Simulation summary

crystal & space group & system & theory & remark & result \\
\hline
Zn2SnO4 & P4122 & interstitial Ar & r2SCAN with HSE06 band edges & the carriers may be the host's own; a lower state may be missing; the guest may have taken a host atom's site; a further charge may be stable & maximum stable charge state, q$_{max}$ 2 e \\
Ga3AlP4 & P-43m & Ni on Ga's site, an ordered alloy & DD-RSH-CAM & this method missed its lab check & maximum stable charge state, q$_{max}$ 0.00 e; lowest stable charge state -1 e \\
rhombohedral BTO & R3m, rhombohedral & $\mathrm{Y_{Ti}}$ & HSE06 & not checked against measurements & maximum stable charge state, q$_{max}$ 1 e; lowest stable charge state -1 e \\